amorphous SiO2 film surface with an areal OH density of 4.1/nm², reaction O-H* + RuCp2 → O-Ru(C5H5)* + CpH (RuCp2 = bis(cyclopentadienyl)ruthenium) at a full inhibitor layer of (dimethylamino)trimethylsilane (bound by SiMe3(NMe2) + H* → SiC3H9* + C2H7N; 2.8 per nm²), less one molecule per cell,, lateral cell area: 1.45 nm²; ωB97M-V//r²SCAN+rVV10 (remark: not checked against measurements; one patch of a glass that a learned potential made; the slab has a lower form); transition-state energy (relative to the separated reactants) 1.71 eV; activation barrier (from the adsorbed state) 2.48 eV; shift of the transition-state energy by the inhibitor (inhibited less uninhibited surface, each at its best site) 0.90 eV; reaction energy (from the separated reactants to the adsorbed products) 0.64 eV; reaction energy (from the separated reactants to the separated products) 2.02 eV
pristine Mo(110), reaction Ru(tmm)(CO)3 → C7H5O3Ru* + H* (by C-H scission; Ru(tmm)(CO)3 = tricarbonyl(trimethylenemethane)ruthenium) at a full inhibitor layer of (dimethylamino)trimethylsilane (bound by SiMe3(NMe2) → SiC5H14N* + ½ H2; 2.0 per nm²), lateral cell area: 1.54 nm²; r²SCAN+rVV10 (remark: not checked against measurements; the top may be a constrained point on the way into the layer); transition-state energy (relative to the separated reactants) 0.12 eV; shift of the transition-state energy by the inhibitor (inhibited less uninhibited surface, each at its best site) 5.30 eV
pristine Ru(0001), reaction HfCp(NMe2)3 → Hf(C5H5)(NMe2)2* + NMe2* (HfCp(NMe2)3 = (cyclopentadienyl)tris(dimethylamido)hafnium) at a full inhibitor layer of pivalic acid (bound by tBuCOOH → C5H9O2* + ½ H2; 3.8 per nm²), lateral cell area: 1.57 nm²; r²SCAN+rVV10 (remark: not checked against measurements; from a constrained structure, not a true saddle; the inhibitors move aside, over an unknown barrier); transition-state energy (relative to the separated reactants) 4.44 eV; activation barrier (from the adsorbed state) 5.08 eV; shift of the transition-state energy by the inhibitor (inhibited less uninhibited surface, each at its best site) 6.92 eV
Si3N4 in the amorphous state, reaction Si-N + NH3 → Si-NH2 + H-N of one molecule with one Si-N bond, for one representative 1.74 Å Si–N bond, attacked Si coordinated by 4 N, leaving N by 3 Si, at 118° and 124° to the breaking bond; PBE0-D3(BJ) on r²SCAN+rVV10 geometries (remark: barely checked against measurements; a learned potential made the glass; other bonds change too; probably about 0.2 eV too low, to judge by coupled cluster on molecules; the highest of 2 saddles; the attacked bond doesn't fully break; a higher saddle may lie on the way); transition-state energy (relative to the free gas and the empty glass) 2.71 eV
amorphous Al2O3 film surface with an areal OH density of 7.2/nm², reaction [C4H10O3P]* + Mo(CO)6 → [C4H10O3P]Mo(CO)5* + CO at a full inhibitor layer of butylphosphonic acid (bound by BuPO3H2 + OH* → PC4H10O3* + H2O; 5.4 per nm²), lateral cell area: 1.11 nm²; r²SCAN+rVV10 (remark: not checked against measurements; a higher saddle may lie on the way; from a constrained structure, not a true saddle; one patch of a glass that a learned potential made; the constraint may raise the top; the reference layer relaxed to a lower form; the slab has a lower form); transition-state energy (relative to the separated reactants) 1.78 eV; activation barrier (from the adsorbed state) 2.25 eV
amorphous HfO2 film surface with an areal OH density of 6.7/nm², reaction O-H* + Hf(NMe2)4 → O-Hf(NMe2)3* + HNMe2 (Hf(NMe2)4 = tetrakis(dimethylamido)hafnium) at a full inhibitor layer of 3-hexyne (bound by hexyne + H* → C6H11*; 2.5 per nm²), less one molecule per cell,, lateral cell area: 1.19 nm²; r²SCAN+rVV10 (remark: not checked against measurements; one patch of a glass that a learned potential made); transition-state energy (relative to the separated reactants) -0.79 eV; activation barrier (from the adsorbed state) 0.23 eV; shift of the transition-state energy by the inhibitor (inhibited less uninhibited surface, each at its best site) 1.26 eV; reaction energy (from the separated reactants to the adsorbed products) -1.82 eV; reaction energy (from the separated reactants to the separated products) -1.42 eV
bare W(110), reaction [C5H4N]* + Mo(NtBu)2(NMe2)2 → NMe2* + [C5H4N]Mo(NtBu)2(NMe2)* (Mo(NtBu)2(NMe2)2 = bis(tert-butylimido)bis(dimethylamido)molybdenum) at a full inhibitor layer of pyridine (bound by pyridine → C5H4N* + ½ H2; 4.7 per nm²), less one molecule per cell,, 1.48 nm² cell; optB88-vdW//r²SCAN+rVV10 (remark: not checked against measurements); transition-state energy (relative to the separated reactants) 2.12 eV; activation barrier (from the adsorbed state) 3.36 eV; reaction energy (from the separated reactants to the adsorbed products) 1.06 eV
pristine TiN(100), reaction MoO2Cl2 → MoO2Cl* + Cl* at a full inhibitor layer of pivalic acid (bound by tBuCOOH → C5H9O2* + ½ H2; 3.9 per nm²), lateral cell area: 1.78 nm²; optB88-vdW//r²SCAN+rVV10 (remark: not checked against measurements; its electronic state is in doubt; the reference layer relaxed to a lower form); transition-state energy (relative to the separated reactants) 1.32 eV; shift of the transition-state energy by the inhibitor (inhibited less uninhibited surface, each at its best site) 4.80 eV
7 at.% F-doped silica glass (SiOF) modeled as Si36F8O68, reaction Si-F + HBr → Si-Br + HF of one molecule with one Si-F bond, for a single site chosen for its low-energy transition state, bond length 1.59 Å, the Si under attack bound to 1 F and 3 O and the departing F to 1 Si; r²SCAN on r²SCAN+rVV10 geometries (remark: barely checked against measurements; the glass is a bond-switching model; probably about 0.2 eV too low, to judge by coupled cluster on molecules); transition-state energy (relative to the free gas and the empty glass) 1.72 eV; activation barrier (from the molecule's lowest state beside the bond) 1.66 eV